Computed values

| Crystal | Space group | Functional | Result |
|---|---|---|---|
| spinel cobalt(II) chromite | - | r2SCAN+U | spin-spiral energy gain over the lowest collinear state 0.0 meV per magnetic atom; twist rate of the spin spiral 0 ° per nm; spin-spiral turn angle between the closest neighbors that turn, measured from collinear alignment 0.00 °; relative reduction in the energy cost of a spin twist due to competing magnetic couplings 40 % |
| In1 Ni2 O6 Sb1 | R3, rhombohedral | r2SCAN+U | spin-spiral energy gain over the lowest collinear state 0.0 meV per magnetic atom; twist rate of the spin spiral 0 ° per nm; spin-spiral turn angle between the closest neighbors that turn, measured from collinear alignment 0.00 °; relative reduction in the energy cost of a spin twist due to competing magnetic couplings 15 % |
| Co2 In8 Mn1 | Cmmm, orthorhombic | r2SCAN | spin-spiral energy gain over the lowest collinear state 0.0 meV per magnetic atom; twist rate of the spin spiral 0 ° per nm; spin-spiral turn angle between the closest neighbors that turn, measured from collinear alignment 0.00 ° |
| NaLa2RuO6 | P21/c | r2SCAN | spin-spiral energy gain over the lowest collinear state 0.9 meV per magnetic atom; twist rate of the spin spiral 200 ° per nm; modulation period of the spiral spin structure 18 angstrom; spin-spiral turn angle between the closest neighbors that turn, measured from collinear alignment 59 ° |